We ran ωB97X-D3(BJ) on the transition state of the gas-phase ligand exchange Sb(N(CH3)2)3 + Zn(C2H5)2 → Sb(N(CH3)2)2(C2H5) + Zn(N(CH3)2)(C2H5) (singlet reaction channel) and found that its Sb···N separation in the bond undergoing cleavage is 2.49 Å, its MBO(Sb–N) for the breaking bond is 0.38, its Zn···C separation in the bond undergoing cleavage is 2.95 Å, its MBO(Zn–C) for the breaking bond is 0.08, its interatomic distance R(Sb-C) of the incipient bond is 2.24 Å and its MBO(Sb···C) for the bond being formed is 0.89.